Simulation summary

Formula	Symmetry	Case	Theory	Remark	Surface energy referenced to the bulk and molecular H<sub>2</sub> [J m-2]
Ge<sub>4</sub>Si (100) surface	C2/m	slab thickness 17.1 Å, H-passivated	r2SCAN	doubtful: it includes the strain energy of another functional's geometry	0.452
Si3GeSn2	Imm2	(100) surface, 8.2 Å film, hydrogen-capped	PET-OMat-S (machine-learned potential)	-	0.087
SiGe (11-20) surface	P-3m1	slab thickness 4.0 Å, H-passivated	PBE	-	0.219
diamond-cubic germanium (111) surface	Fd-3m	slab thickness 16.4 Å, H-passivated	PBEsol	-	0.291